Simulation summary

A surface Al atom (bonded to 6 Ni and 3 Al, and to O of the adsorbate; 0.2 Å above the adsorbate-free surface's top heavy atom) beside intact adsorbed N2O on clean NiAl(110) slab (coverage 1.08 × 10¹⁴ cm⁻²) was studied in RPBE ΔSCF on r2SCAN+rVV10 geometries (remark: its lab check passed, but had no case like this; its calibration, in a metal, may not carry over; at best metastable, as a reacted form is lower), where its Fermi-referenced Al 2p3/2 XPS binding energy calibrated to a single measured peak equals 72.71 eV.